| crystal | case | theory | remark | result |
|---|---|---|---|---|
| Ge(GeH3)2(OH)-GeH3 + CH3COOOH reaction (aqueous Ge-Ge oxidation, cluster model of Ge) | single-step oxidation in 1 M etchant, 3 extra water molecules treated explicitly | ωB97M-V/C-PCM//B3LYP-D4 | this method missed its lab check | Gibbs energy of the transition state relative to the separated reactants (2 Ge-O bonds form, Ge-Ge breaks, O-O breaks and H transfer, 25 °C) 123.7 kJ/mol |
| oxidation of the Si–H bond in the silicon cluster model Si(SiH3)3–H by peracetic acid in water | single-step oxidation in 1 M etchant, 3 extra water molecules treated explicitly | LC-ωPBE-D3(BJ)/SMD//B3LYP-D4 | this method missed its lab check | Gibbs energy of the transition state relative to the separated reactants (Si-O forms, H-O forms, Si-H breaks, O-O breaks and H transfer, 25 °C) 163.0 kJ/mol |